| Formula | Symmetry | System | Theory | Remark | Result |
|---|---|---|---|---|---|
| Hf2Ni3Si4 (110) | Cmce, #64 | d_slab = 7.2 Å | DFT-PBEsol | - | density of states within about 0.2 eV of the Fermi energy 0.487 states/eV per atom |
| TiTaAl4 (100) | P2/m, #10 | d_slab = 12.1 Å | DFT-r2SCAN | - | density of states within about 0.2 eV of the Fermi energy 0.408 states/eV per atom |
| Mg3Bi (111) | Pm-3m, #221 | d_slab = 13.2 Å | PBE+D3(BJ) | doubtful | density of states within about 0.2 eV of the Fermi energy 0.324 states/eV per atom |
| TaIrSi2 | Pmn21 | - | DFT-PBEsol | - | density of states within about 0.2 eV of the Fermi energy 0.400 states/eV per atom |
| Nb2SC MAX phase (11-20) | - | d_slab = 4.9 Å | DFT-PBEsol | - | density of states within about 0.2 eV of the Fermi energy 0.486 states/eV per atom |
| ReSi | P213 | (001) surface, 4.8 Å film | DFT-PBE | - | density of states within about 0.2 eV of the Fermi energy 0.672 states/eV per atom |
| CrFe2 | P-3m1, #164 | - | vdW-DF | - | density of states within about 0.2 eV of the Fermi energy 0.977 states/eV per atom; average Fermi velocity 3.478 10⁵ m/s; spin polarization near the Fermi level 15.10 %; largest local spin magnetic moment μ_spin 1.953 μ_B |
| RhCo | R-3m | - | DFT-PBE | - | density of states within about 0.2 eV of the Fermi energy 1.496 states/eV per atom; average Fermi velocity 3.575 10⁵ m/s; spin polarization near the Fermi level -23.72 %; largest local spin magnetic moment μ_spin 1.795 μ_B |
| ZrSnSe2Te2 | P2/m, #10 | 2D sheet, 1L | DFT (LDA) | doubtful | density of states within about 0.2 eV of the Fermi energy 0.287 states/eV per atom |
| C14 zirconium dialuminide (10-10) | P6_3/mmc, #194 | d_slab = 13.7 Å | MS2 | - | density of states within about 0.2 eV of the Fermi energy 0.454 states/eV per atom |
| TaWSe4 | Cm, #8 | 2D sheet, 1L | DFT-PBE | - | density of states within about 0.2 eV of the Fermi energy 0.561 states/eV per atom |
| W3Ge2Si4 | Fmm2, #42 | - | DFT-r2SCAN | - | density of states within about 0.2 eV of the Fermi energy 0.096 states/eV per atom |
| Pd3PtTe4 (10-10) | P-3m1, #164 | d_slab = 3.6 Å | DFT-PBEsol | doubtful | density of states within about 0.2 eV of the Fermi energy 0.443 states/eV per atom |
| Nb2MoSi6 (001) | C222, #21 | d_slab = 19.6 Å | DFT-r2SCAN | - | density of states within about 0.2 eV of the Fermi energy 0.447 states/eV per atom |
| rhombohedral nickel subsulphide (0001) | - | d_slab = 14.0 Å | DFT-PBEsol | - | density of states within about 0.2 eV of the Fermi energy 0.719 states/eV per atom |
| orthorhombic iron tetraboride | - | - | DFT (LDA) | - | density of states within about 0.2 eV of the Fermi energy 0.339 states/eV per atom |